{"compound": "surface reaction N₂O_ads → NO_ads + N_ads on Mo(110) with 1.7 × 10¹⁴ cm⁻² of preadsorbed C₆H₆", "system": "1.75 nm² cell", "method": "rev-vdW-DF2", "remark": "the barrier may be too high, as the path starts above the reactants' lowest state; the layer rearranges into a higher form than its reference, and a lower one may exist; a lower path, on which other bonds change too, may exist", "breaking N–N bond length in the transition state [Å]": 1.77, "TS imaginary mode frequency with a frozen slab (absolute value) [cm-1]": 372, "net Bader charge of the adsorbate at the transition state [e]": -1.81, "ZPE difference between transition state and initial state [eV]": -0.05}